Compound & Symmetry & Method & Unit-cell edge length a [Å] & Unit-cell parameter b [Å] & c-axis lattice parameter [Å] & Density [g/cc] & Mean NN distance [Å] & Interaxial angle β in the conventional cell [degrees] \\
\hline
NaAl2S3I & Cm & r2SCAN & 12.49 & 3.753 & 7.976 & 2.680 & 2.361 & 96.09 \\